Computed values

Q: What does PBEsol on r2SCAN+rVV10 geometries give for a wurtzite-type Al0.67Sc0.33N(0001) capacitor with Ti-terminated TiN(111) electrodes at zero bias (8 cation planes thick, ordered alloy with zigzag chains of the rarer cation, rock-salt TiN strained to fit the film, abrupt single-domain model, with 1/3 N removed and 1/3 O added for each outermost cation at its top interface, polarized toward the top interface) (remark: not checked against measurements; the electrode is strained by up to 5.6%; includes any change in the interface's reconstruction)?
A: The energy of replacing N at the stoichiometric interface, relative to N2 and O2 at 0 K, uncorrected is -3.04 eV per N replaced.